When Fr2AsOF5 [I4mm] (at 3 GPa) is calculated with GGA-PBEsol (remark: doubtful), the hole mass (harmonic mean over directions) is 1.806 m_e.

We ran r2SCAN+D3(BJ) on C4H4TlI3N2 [P-1] (at 2 GPa) (remark: doubtful) and found that its hole mass (harmonic mean over directions) is 3.961 m_e.

We ran TASK on Ga2Al2BAs5 [P1] (P1 order with 63% unlike pairs) and found that its hole mass (harmonic mean over directions) is 0.219 m_e.

When Cs4CdSc2Cl12 [R-3m] (+1.12% shear strain between [11-20] and [1-100]) is calculated with GGA-PBEsol (remark: doubtful), the hole mass (harmonic mean over directions) is 1.707 m_e.

We ran r2SCAN+D3(BJ) on B5PAs3Sb [R3m] (-0.5% biaxial strain in the (0001) plane) and found that its hole mass (harmonic mean over directions) is 0.281 m_e.

When C16H10ZnN4S4 [C2] is calculated with r2SCAN+D3(BJ), the hole mass (harmonic mean over directions) is 4.208 m_e.

We ran DFT-LDA on BaSrLaBiO6 [Cm] (on the lattice of BaSrLaTaO6) (remark: doubtful) and found that its hole mass (harmonic mean over directions) is 1.170 m_e.

We ran rVV10 on C18H10Cl2O2Se2 [P-1] (remark: doubtful) and found that its hole mass (harmonic mean over directions) is 4.808 m_e.

When HgGa2Te2Se2 [P1] is calculated with MVS, the hole mass (harmonic mean over directions) is 0.392 m_e.

We ran MS0 on Ge2H6O2S [Cmcm] (-1.5% uniaxial strain along [010]) and found that its hole mass (harmonic mean over directions) is 1.628 m_e.

We ran GGA-PBEsol on CdAl2O4 [Imma] and found that its hole mass (harmonic mean over directions) is 1.117 m_e, its shear modulus (Hill average) is 83.42 GPa, its Young's modulus (Hill average) is 218.2 GPa, its Poisson's ratio (Hill average) is 0.308 and its longitudinal speed of sound in a polycrystal is 7.623 km/s.

We ran r²SCAN on Ba5Bi2OSe [P4/mmm] and found that its hole mass (harmonic mean over directions) is 0.235 m_e, its shear modulus (Hill average) is 20.93 GPa, its Young's modulus (Hill average) is 52.36 GPa, its elastic constant C11 is 67.15 GPa and its elastic constant C12 is 19.12 GPa.

We ran r2SCAN+D3(BJ)+SOC on C12H4F4Cl2Se2 [P-1] (remark: doubtful) and found that its hole mass (harmonic mean over directions) is 1.051 m_e.

When Mo3WO12 [Cm] is calculated with SOGGA11 (remark: doubtful), the hole mass (harmonic mean over directions) is 1.944 m_e.

We ran AM05 on CaZn2O3 [I-4m2] (remark: doubtful) and found that its hole mass (harmonic mean over directions) is 2.045 m_e.

We ran DFT-LDA on Sr5N2Se2 [C2/m] (at 2 GPa) and found that its hole mass (harmonic mean over directions) is 1.354 m_e.

We ran GGA-PBEsol on Cu2AlIn5P4S4 [I-42m] (remark: doubtful: the gap is so narrow that the bands may be inverted) and found that its hole mass (harmonic mean over directions) is 0.218 m_e.

When CH4N2Se [P21212] is calculated with r2SCAN+D3(BJ) (remark: doubtful), the hole mass (harmonic mean over directions) is 1.531 m_e.

When C28H30O2S2 [P-1] (at 1.5 GPa) is calculated with SCC-DFTB+LJ (tight binding) (remark: doubtful), the hole mass (harmonic mean over directions) is 4.558 m_e.

When CaPb2Ti3O9 [Cmmm] (at 4.5 GPa) is calculated with r²SCAN, the hole mass (harmonic mean over directions) is 0.631 m_e.

When Ca2TeF2 [P-3m1] (-1.5% biaxial strain in the (11-20) plane) is calculated with AM05 (remark: doubtful), the hole mass (harmonic mean over directions) is 0.608 m_e.

We ran PBEsol+D3(BJ) on CH4N2Te [Pnma] (remark: doubtful) and found that its hole mass (harmonic mean over directions) is 2.640 m_e.

We ran mBJ on Rb2LaYO4 [P2/m] and found that its hole mass (harmonic mean over directions) is 1.380 m_e.

When AgGaSe2 [P42/m] (on the lattice of AuGaSe2) is calculated with GGA-PBEsol, the hole mass (harmonic mean over directions) is 0.642 m_e and the median energy of the optical transitions is 5.070 eV.